Simulation summary

- Al₃GaSr₂ (Pmm2): r²SCAN dip position in the reflection spectrum 540 nm, reflectivity at the bottom of the spectral dip 29 %
- RhRuSc₂ (Fm3̄m): r²SCAN dip position in the reflection spectrum 410 nm, reflectivity at the bottom of the spectral dip 35 %
- In₆Mg₅Pd (Immm): r²SCAN dip position in the reflection spectrum 690 nm, reflectivity at the bottom of the spectral dip 71 %
- ScMgNiRh (P4mm): r²SCAN dip position in the reflection spectrum 420 nm, reflectivity at the bottom of the spectral dip 34 %
- GaNb₆Sn (Amm2): r²SCAN dip position in the reflection spectrum 430 nm, reflectivity at the bottom of the spectral dip 51 %
- As₄Ca₂HfNb (P2/m): r²SCAN dip position in the reflection spectrum 480 nm, reflectivity at the bottom of the spectral dip 32 %
- InYZn (Imm2): r²SCAN dip position in the reflection spectrum 450 nm, reflectivity at the bottom of the spectral dip 45 %
- CoGeMnRh (F4̄3m): r²SCAN dip position in the reflection spectrum 420 nm, reflectivity at the bottom of the spectral dip 41 %
- F₆K₂LiZn (Fm3̄m): r²SCAN dip position in the reflection spectrum 650 nm, reflectivity at the bottom of the spectral dip 0.0 %
- AsTeTi (Immm): r²SCAN dip position in the reflection spectrum 560 nm, reflectivity at the bottom of the spectral dip 48 %
- Ti4Rh3Pt2 (C2/m): r²SCAN dip position in the reflection spectrum 570 nm, reflectivity at the bottom of the spectral dip 54 %
- AlRhRuY₂ (Imm2): r²SCAN dip position in the reflection spectrum 550 nm, reflectivity at the bottom of the spectral dip 47 %
- CuAg4Au4 (I4/mmm): r²SCAN dip position in the reflection spectrum 390 nm, reflectivity at the bottom of the spectral dip 38 %
- La2PdAuGe2 (P-6m2): r²SCAN dip position in the reflection spectrum 540 nm, reflectivity at the bottom of the spectral dip 30 %
- BiS₂Ti (P2/c): r²SCAN dip position in the reflection spectrum 560 nm, reflectivity at the bottom of the spectral dip 42 %
- Au₄BaMgSn₂ (R3̄m): r²SCAN dip position in the reflection spectrum 500 nm, reflectivity at the bottom of the spectral dip 58 %